Computed values

Q: What does r2SCAN+rVV10 give for AlMe3 adsorbed on bare Ge(111), with adatoms and rest atoms (2×2) (adsorbed as the whole molecule, 0.60 per square nanometre) (remark: this method missed its lab check; at best metastable, as a reacted form is lower in r2SCAN+rVV10)?
A: The adsorption energy with respect to half a free trimethylaluminum dimer is -0.40 eV.

Task: estimate the r2SCAN+rVV10 result for AlCl3 on hydroxylated wz-ZnO(10-10) (3.0 terminal OH, 3.0 bridging OH, 3.0 H2O per nm²) (adsorbed as the whole molecule, 0.75 per square nanometre) (remark: not checked against measurements; a bond of the surface opens).
Answer: adsorption energy relative to ½ Al2Cl6 -1.99 eV